Calculated properties

Q: What does r2SCAN+rVV10 give for amorphous 86TiO$_{2}$–7.5Nb$_{2}$O$_{5}$–6.5PbO (mol%) (remark: a learned potential made the glass)?
A: The mean Born effective charge (BEC) on niobium atoms is 6.50 e, the mean Born effective charge (BEC) on oxygen atoms is -2.67 e, the mean Born effective charge (BEC) on lead atoms is 3.56 e and the mean Born effective charge (BEC) on titanium atoms is 5.32 e.

Q: What does r2SCAN+rVV10 give for amorphous Sn63In29Ga8 oxide (remark: a learned potential made the glass)?
A: The mean Born effective charge (BEC) on gallium atoms is 3.06 e, the mean Born effective charge (BEC) on indium atoms is 3.39 e, the mean Born effective charge (BEC) on oxygen atoms is -2.10 e and the mean Born effective charge (BEC) on tin atoms is 4.10 e.

Task: estimate the r2SCAN+rVV10 result for amorphous 49.2HfO$_{2}$–39.1SiO$_{2}$–11.7Al$_{2}$O$_{3}$ (mol%) (remark: a learned potential made the glass).
Answer: mean Born effective charge (BEC) on aluminum atoms 2.92 e, mean Born effective charge (BEC) on hafnium atoms 4.61 e, mean Born effective charge (BEC) on oxygen atoms -2.03 e and mean Born effective charge (BEC) on silicon atoms 3.43 e

Task: estimate the r2SCAN+rVV10 result for amorphous 86.5HfO$_{2}$–9.4TiO$_{2}$–4.2Ta$_{2}$O$_{5}$ (mol%) (remark: a learned potential made the glass).
Answer: mean Born effective charge (BEC) on hafnium atoms 5.05 e, mean Born effective charge (BEC) on oxygen atoms -2.50 e, mean Born effective charge (BEC) on tantalum atoms 6.08 e and mean Born effective charge (BEC) on titanium atoms 4.79 e

Q: What does r2SCAN+rVV10 give for a-Hf$_{0.57}$La$_{0.43}$O$_{0.911}$N$_{0.583}$ (remark: a learned potential made the glass)?
A: The mean Born effective charge (BEC) on hafnium atoms is 4.49 e, the mean Born effective charge (BEC) on lanthanum atoms is 4.22 e, the mean Born effective charge (BEC) on nitrogen atoms is -3.27 e and the mean Born effective charge (BEC) on oxygen atoms is -2.72 e.

Q: What does r2SCAN+rVV10 give for amorphous Al43Mg23Si18B16 oxynitride with 47% N (remark: a learned potential made the glass)?
A: The mean Born effective charge (BEC) on aluminum atoms is 2.64 e, the mean Born effective charge (BEC) on boron atoms is 1.84 e, the mean Born effective charge (BEC) on magnesium atoms is 2.05 e, the mean Born effective charge (BEC) on nitrogen atoms is -2.19 e, the mean Born effective charge (BEC) on oxygen atoms is -1.92 e and the mean Born effective charge (BEC) on silicon atoms is 3.05 e.

Q: What does r2SCAN+rVV10 give for a-As$_{26}$Se$_{41}$S$_{33}$ (remark: a learned potential made the glass)?
A: The mean Born effective charge (BEC) on arsenic atoms is 1.82 e, the mean Born effective charge (BEC) on sulfur atoms is -0.88 e and the mean Born effective charge (BEC) on selenium atoms is -0.44 e.

Q: What does r2SCAN+rVV10 give for amorphous 88TiO$_{2}$–12PbO (mol%) (remark: a learned potential made the glass)?
A: The mean Born effective charge (BEC) on oxygen atoms is -2.65 e, the mean Born effective charge (BEC) on lead atoms is 3.50 e and the mean Born effective charge (BEC) on titanium atoms is 5.20 e.

Task: estimate the r2SCAN+rVV10 result for a-Ge$_{9}$Se$_{67}$S$_{24}$ (remark: a learned potential made the glass).
Answer: mean Born effective charge (BEC) on germanium atoms 2.39 e, mean Born effective charge (BEC) on sulfur atoms -0.56 e and mean Born effective charge (BEC) on selenium atoms -0.13 e

Q: What does r2SCAN+rVV10 give for amorphous 60.1SiO$_{2}$–16.8La$_{2}$O$_{3}$–13.3Nb$_{2}$O$_{5}$–9.8Al$_{2}$O$_{3}$ (mol%) (remark: a learned potential made the glass)?
A: The mean Born effective charge (BEC) on aluminum atoms is 2.85 e, the mean Born effective charge (BEC) on lanthanum atoms is 4.13 e, the mean Born effective charge (BEC) on niobium atoms is 5.14 e, the mean Born effective charge (BEC) on oxygen atoms is -2.01 e and the mean Born effective charge (BEC) on silicon atoms is 3.35 e.

Task: estimate the r2SCAN+rVV10 result for amorphous 38.9In$_{2}$O$_{3}$–61.1ZnO (mol%) (remark: a learned potential made the glass).
Answer: mean Born effective charge (BEC) on indium atoms 3.19 e, mean Born effective charge (BEC) on oxygen atoms -2.12 e and mean Born effective charge (BEC) on zinc atoms 2.12 e

Q: What does r2SCAN+rVV10 give for amorphous 23.5In$_{2}$O$_{3}$–42SnO$_{2}$–22.2WO$_{3}$–12.3SiO$_{2}$ (mol%) (remark: a learned potential made the glass)?
A: The mean Born effective charge (BEC) on indium atoms is 3.47 e, the mean Born effective charge (BEC) on oxygen atoms is -2.02 e, the mean Born effective charge (BEC) on silicon atoms is 3.46 e, the mean Born effective charge (BEC) on tin atoms is 4.11 e and the mean Born effective charge (BEC) on tungsten atoms is 5.26 e.